MgCrBr6 (R-3) by PBEsol -> density 4.649 g/cm³, mean distance to the nearest neighbour 2.479 Å, lattice constant a 6.362 Å, lattice constant c 16.99 Å, mean distance from the Br site to its 2 nearest neighbours 2.559 Å
Hf<sub>3</sub>Mo<sub>2</sub>C<sub>3</sub>N<sub>2</sub> (I4/mmm, tetragonal) by PBEsol -> density 11.81 g/cm³, mean distance to the nearest neighbour 2.166 Å, lattice constant a 3.143 Å, lattice constant c 22.53 Å, mean distance from the Mo site to its 6 nearest neighbours 2.218 Å
La<sub>3</sub>O<sub>8</sub> (P-62m, hexagonal) by PBEsol -> density 4.670 g/cm³, mean distance to the nearest neighbour 2.253 Å, lattice constant a 7.208 Å, lattice constant c 4.305 Å, mean distance from the La site to its 6 nearest neighbours 2.294 Å
FrKGaAgCl<sub>6</sub> (F-43m, cubic) by HSE06 -> density 3.967 g/cm³, mean distance to the nearest neighbour 2.677 Å, lattice constant a 10.30 Å, mean distance from the Ga site to its 6 nearest neighbours 2.389 Å
AlO<sub>2</sub> (P-1, triclinic) by r2SCAN+D3(BJ) -> density 2.921 g/cm³, mean distance to the nearest neighbour 1.711 Å, lattice constant a 3.179 Å, lattice constant b 4.113 Å, lattice constant c 5.511 Å, mean distance from the O site to its first shell of neighbours 1.769 Å
KBiCl6 (R-3m) by HSE06 -> density 2.726 g/cm³, mean distance to the nearest neighbour 2.661 Å, lattice constant a 7.081 Å, lattice constant c 19.39 Å, mean distance from the K site to its 12 nearest neighbours 3.968 Å
CuCd2AlTe4 (I-42m) by PBEsol -> density 5.639 g/cm³, mean distance to the nearest neighbour 2.641 Å, lattice constant a 6.217 Å, lattice constant c 12.58 Å, mean distance from the Cu site to its 4 nearest neighbours 2.577 Å
MoSe<sub>2</sub> (molybdenum diselenide) (P-3m1, trigonal) by r2SCAN+D3(BJ) -> density 6.912 g/cm³, mean distance to the nearest neighbour 2.543 Å, lattice constant a 3.302 Å, lattice constant c 6.458 Å, mean distance from the Mo site to its 6 nearest neighbours 2.543 Å; vs measured: MoSe2 (2H, P63/mmc): density 6.9 g/cm³
ZrTaFe2Ir2Ga2 (P-4m2) by PBEsol -> density 13.17 g/cm³, mean distance to the nearest neighbour 2.629 Å, lattice constant a 4.228 Å, lattice constant c 6.404 Å, mean distance from the Ta site to its 8 nearest neighbours 2.614 Å
Br4 Cl2 Cs2 Ir1 (#139) by r²SCAN -> density 4.742 g/cm³, mean distance to the nearest neighbour 2.712 Å, lattice constant a 7.356 Å, lattice constant c 10.98 Å, mean distance from the Ir site to its 6 nearest neighbours 2.442 Å
Ga2In2As3Sb (P3m1) by r²SCAN -> density 5.466 g/cm³, mean distance to the nearest neighbour 2.564 Å, lattice constant a 4.236 Å, lattice constant c 13.99 Å, mean distance from the In site to its 4 nearest neighbours 2.627 Å
NaHS (sodium hydrosulfide) (Cmme, orthorhombic) by r2SCAN+D3(BJ) -> density 1.704 g/cm³, mean distance to the nearest neighbour 1.826 Å, lattice constant a 7.451 Å, lattice constant b 7.456 Å, lattice constant c 3.934 Å, mean distance from the Na site to its 2 nearest neighbours 2.802 Å; vs measured: NaHS (rhombohedral, R-3m): density 1.79 g/cm³